Task: estimate the DFT (r2SCAN) result for interfacial Cl at coincident Cu(111)/Mo(110) (one impurity atom per 1.11 nm², near-coincidence match of 10:8 surface cells, in-plane rotation 5.3°, misfit accommodated by straining the molybdenum 0.3% and -1.7%) (remark: not checked against measurements; an idealized interface, with no sites tried inside the Mo; the conductor would break within itself first).
Answer: free-surface segregation energy from a substitutional site in bulk Cu (negative if bound) (solute on the Cu fracture surface) -3.82 eV

Task: estimate the DFT (r2SCAN) result for La segregated at the Σ5 (310)[001] symmetric tilt grain boundary in fcc Cu (areal solute density 1/0.81 nm⁻²) (remark: not checked against measurements).
Answer: free-surface segregation energy from a substitutional site in bulk Cu (negative if bound) (solute left where the cleavage finds it) -3.54 eV